Pt5Zn3 (Cmmm), +2% uniaxial strain along [001] by MACE-MPA-0 (machine-learned potential) => strain energy 2.448 meV/atom, σ (uniaxial, tension positive) 2.699 GPa
monoclinic platinum vanadium molybdenum selenide (PtVMoSe6) (Cm, No. 8) by HSE => calculated bandgap 0.0 eV
orthorhombic titanium niobium antimonide (Ti2NbSb) (Ama2, No. 40), -1.5% equibiaxial strain in (001) by r²SCAN => cell length a 5.158 Å, b-axis lattice constant 7.210 Å, unit-cell edge length c 7.608 Å, density 7.287 g cm⁻³, ⟨dNN⟩ 2.670 Å, shortest Ti–neighbor distance in the first coordination shell 2.579 Å
orthorhombic FePSe (Immm, No. 71) by GGA-PBEsol => DOS within ~0.2 eV of EF 0.856 states/eV per atom, spin polarization P close to the Fermi level -15.47 %, largest single-site spin moment (m_max) 0.639 μB
tetragonal Ta-Zn compound TaZn8 (I4/mmm, No. 139), lattice parameters set to TaAu8 values by GGA-PBEsol => DOS within ~0.2 eV of EF 0.353 states/eV per atom
tetragonal TiGeO4 (P-4m2, No. 115), lattice parameters set to HfGeO4 values by r²SCAN => CBM effective mass 0.34 m₀
orthorhombic iron nickel iridium germanide (Fe2NiIrGe8) (Immm, No. 71) by PBEsol+DMFT => calculated bandgap 0.0 eV
cubic BaTiO3 (Pm-3m, No. 221) by DFT-LDA => CBM effective mass 0.55 m₀; vs lab value: BaTiO3 (phase not stated): electron mass 10 m_e (smallest effective mass, slightly oxygen-deficient)